First-principles data

Compound, Space group, System, Functional, Valence band maximum below the vacuum level [eV]
ZnWO₄(001) surface, P2/c, 10.0 Å film, LAK, 8.15
Cd₃STe₂(100) surface, I4̄m2, 9.1 Å film, HSE06@PBE, 5.82
AlCl₃, -, "neutral aluminum monovacancy (VAl) in a sheet, 32-atom cell", LDA, 7.38
rhombohedral CrBr₃, -, "two-dimensional crystal, 1 layer", HSE06, 7.51